Simulation summary

[DFT (LDA)] RuCoAl (001) in Cmcm, #63, t_film = 10.6 Å: density of states N(E) averaged over approximately EF ± 0.2 eV = 1.269 states/eV per atom, spin polarization near the Fermi level = -16.17 %, highest spin magnetic moment among all atomic sites = 1.392 Bohr magnetons
[DFT-PBEsol] Y6MnSn2, (10-10) film, about 14 Å thick (on the ordered crystal's own axes), with Ge for the outermost Sn: density of states N(E) averaged over approximately EF ± 0.2 eV = 0.897 states/eV per atom, highest spin magnetic moment among all atomic sites = 2.630 Bohr magnetons
[r²SCAN+SOC] Ta3Nb2Au in P4/mmm, (101) surface, 12.6 Å film: density of states N(E) averaged over approximately EF ± 0.2 eV = 0.933 states/eV per atom
[HSE12s] Ca2Pt2Ge in Fdd2: density of states N(E) averaged over approximately EF ± 0.2 eV = 0.305 states/eV per atom
[DFT-r2SCAN] Ag4Cu3 (110) in C2/m, #12, t_film = 10.9 Å: density of states N(E) averaged over approximately EF ± 0.2 eV = 0.284 states/eV per atom
[DFT-r2SCAN] CoPt3Ni3 (010) in Imm2, #44, t_film = 5.4 Å: density of states N(E) averaged over approximately EF ± 0.2 eV = 0.957 states/eV per atom, spin polarization near the Fermi level = -59.77 %, highest spin magnetic moment among all atomic sites = 2.202 Bohr magnetons
[DFT-HSE06] ScPt2In, (110) film, roughly 9 angstroms thick: density of states N(E) averaged over approximately EF ± 0.2 eV = 0.286 states/eV per atom
[DFT-PBEsol] Ta3Pd in Cmmm, #65: density of states N(E) averaged over approximately EF ± 0.2 eV = 0.929 states/eV per atom, average Fermi velocity = 4.151 10⁵ m/s
[DFT-HSE06] TaGe2 in P6222: density of states N(E) averaged over approximately EF ± 0.2 eV = 0.306 states/eV per atom
[HSE12s] NiPS (100) in Pca21, #29, t_film = 10.9 Å: density of states N(E) averaged over approximately EF ± 0.2 eV = 0.167 states/eV per atom
[MS1] Cu8Sb in I4/mmm, (110) surface, 11.0 Å film: density of states N(E) averaged over approximately EF ± 0.2 eV = 0.306 states/eV per atom
[DFT-r2SCAN] SrY4Se5 in C2/m, (100) surface, 11.8 Å film: density of states N(E) averaged over approximately EF ± 0.2 eV = 0.409 states/eV per atom
[DFT-r2SCAN] HfZrSbAs (11-20) in P-6m2, #187, t_film = 7.7 Å: density of states N(E) averaged over approximately EF ± 0.2 eV = 0.673 states/eV per atom
[DFT-r2SCAN] TaMo (110) in P4mm, #99, t_film = 4.5 Å (remark: doubtful): density of states N(E) averaged over approximately EF ± 0.2 eV = 1.219 states/eV per atom
[DFT (LDA)] Sr2AgAl (010) in P21/m, #11, t_film = 7.0 Å: density of states N(E) averaged over approximately EF ± 0.2 eV = 0.755 states/eV per atom
[DFT-PBEsol] YZn2Ga, (10-10) film, ≈7-Å-thick layer with the outermost Y substituted by Dy, indices in the ordered crystal's lattice basis: density of states N(E) averaged over approximately EF ± 0.2 eV = 1.278 states/eV per atom, spin polarization near the Fermi level = -65.62 %, highest spin magnetic moment among all atomic sites = 4.550 Bohr magnetons